DFT results

crystal  system  theory  remark  result
pyridine adsorbed on bare GaAs(110)  molecular adsorption, coverage 0.74 nm⁻²  RPBE-D3//r²SCAN+rVV10  the same calculation in r2SCAN+rVV10 missed its lab check  adsorption energy, negative when adsorption is favourable -1.08 eV
bilayer of WSSe (Se-W-S from the bottom) on MoSSe (S-Mo-Se from the bottom) midway between AbA BaB and AbA CbC stacking  anion positions in capital letters, lowest plane first, strained to remove the lattice mismatch  HSE06-D3(BJ) on r²SCAN+rVV10 geometries  not checked against measurements; sensitive to the layer spacing, which this method didn't relax  energy measured from that of the AbA BaB registry 42.75 meV per unit cell
neutral Ar atom interacting with a neutral Ba atom in vacuum  lowest-energy state found, classical scattering from the repulsive branch, Ar incident on Ba at rest, as a function of laboratory energy  scalar-relativistic r²SCAN  not checked against measurements  stopping cross section due to elastic nuclear collisions at 129 eV 232 eV Å²; stopping cross section due to elastic nuclear collisions at 387 eV 403 eV Å²; stopping cross section due to elastic nuclear collisions at 1291 eV 649 eV Å²; stopping cross section due to elastic nuclear collisions at 3873 eV 949 eV Å²
a-InGaO (In:Ga = 2:1)  O atom (bonded to 4 In; 3.82 Å from the defect) at interstitial H (charge -1; as a hydroxyl; nearest metals In at 2.5 Å, Ga at 2.5 Å, In at 2.6 Å, In at 2.6 Å and In at 2.9 Å)  r2SCAN  not checked against measurements; a learned potential made the glass; it may ionize in a larger cell; metals trap two of the electrons, and in HSE06 such forms are almost never as stable as charge +1; includes a lasting rearrangement of the glass; without the cell's charged background, about 0.2 eV higher per unit of positive charge; with the core hole its sign may differ  initial-state contribution to the O 1s binding energy shift from the average over O atoms in the defect-free film -0.15 eV; initial-state O 1s core-level binding energy shift relative to the same atom in the defect-free structure 0.12 eV